First-principles data

Compound & Space group & Case & Functional & Remark & Result \\
\hline
a-InGaZnO$_4$ (cooling rate 3 K/ps) & - & O atom (bonded to 1 In, 1 Ga and 1 Zn; 2.98 Å from the defect) at interstitial H (charge -1; as a hydroxyl; nearest metals Zn at 2.5 Å, In at 2.6 Å, In at 2.7 Å, In at 2.7 Å and In at 2.7 Å) & r²SCAN & not checked against measurements; a learned potential made the glass; metals trap two of the electrons, and in HSE06 such forms are almost never as stable as charge +1; includes a lasting rearrangement of the glass; without the cell's charged background, about 0.2 eV higher per unit of positive charge; with the core hole its sign may differ & initial-state oxygen 1s core-electron binding energy minus its mean value in the film without defects -0.28 eV; ΔE$_B$(O 1s, initial state) with respect to the same site in the defect-free cell -0.24 eV \\
C dangling bond (three Si back bonds) near the interface of SiO$_2$ with the polar faces of 4H-SiC & - & 0.8 Å into the 4H-SiC from interface 2, the C face, (000-1), of 4H-SiC against SiO2, total charge 0, reaction: C-H + HCl → C-Cl + H2 & r²SCAN & one path at one site in one model; an end point may not be fully relaxed; the products have a lower arrangement; not checked against measurements & reverse activation energy 1.38 eV \\
NO on the (101) face of Al/Cu-terminated θ-CuAl$_2$ & - & - & rev-vdW-DF2 & - & change in zero-point energy upon adsorption 0.04 eV; adsorbate net charge from Bader charge analysis -2.48 e; work function change upon adsorption at one adsorbate per 1.41 nm² 0.02 eV; highest-frequency harmonic mode of the adsorbate 625 cm-1 \\
initially bare TiN(100), after adding 8.4 O per nm² & - & one impact of a neutral 25 eV Ar atom, incident along the normal, on a line that passes 1.91 Å from O 0.2 Å above the top and 0.89 Å from N 2.0 Å below the top, slab at 0 K, depths below the host's highest atom, negative above it & r2SCAN molecular dynamics & one trajectory, not a mean & projectile kinetic energy at 1.2 fs 25.02 eV; projectile kinetic energy at 7.1 fs 24.95 eV; projectile kinetic energy at 13 fs 24.56 eV; projectile kinetic energy at 19 fs 23.58 eV; projectile kinetic energy at 25 fs 22.59 eV; projectile kinetic energy at 31.2 fs 19.66 eV \\
a-InGaO (In:Ga = 1:2) & - & O atom (bonded to 3 Ga; 2.95 Å from the defect) at interstitial H (charge -1; as a hydroxyl; nearest metals Ga at 2.3 Å, Ga at 2.5 Å, Ga at 2.5 Å, Ga at 2.6 Å and In at 3.0 Å) & HSE06 on r2SCAN geometries & such values missed their lab check; a learned potential made the glass; metals trap two of the electrons, and in HSE06 such forms are almost never as stable as charge +1; includes a lasting rearrangement of the glass & C_Q(¹⁷O) 3.53 MHz \\
the reaction SiHCl3* → SiHCl2* + Cl* on Si-terminated MnP-type RhSi(011) (axes b < a < c) precovered with 20.2 Rh per nm² & - & 1.58 nm² cell & r2SCAN+rVV10//rev-vdW-DF2 & not checked against measurements; an adsorbed state may be short-lived; it may split as it lands & ΔE$_{rxn}$ (species adsorbed separately) -3.03 eV \\
α-aluminium oxide & R$\bar{3}$c, No. 167 & Hf at an interstitial site (Hf$_\text{i}$), in the lowest form on its migration path & HSE & not checked against measurements & algebraically smallest eigenvalue of P$_{ij}$, the elastic dipole tensor, in the +2 charge state with E$_F$ at the valence-band edge (positive if the crystal expands) 36.2 eV; elastic dipole P$_{mid}$ (intermediate eigenvalue, positive for outward expansion of the crystal), charge +2, E$_F$ = VBM 36.2 eV; highest elastic dipole principal value for the defect with charge +2, Fermi level at the top of the valence band (expansion positive) 63.0 eV \\
α-cristobalite SiO2(101) with 4.9 single silanols per nm² & - & etch step (*O)SiF2(CH3) + H2O(g) → *OH + SiF2(CH3)(OH)(g) (H2O breaking the last Si-O back bond), 1.63 nm² cell & RPBE//r2SCAN+rVV10 & not checked against measurements & binding energy of the reactant to the surface (negative if bound) -0.24 eV; reaction energy from separated reactants to separated products 0.08 eV; energy of the adsorbed products relative to the separated reactants -0.17 eV; desorption energy of the gas-phase product 0.25 eV \\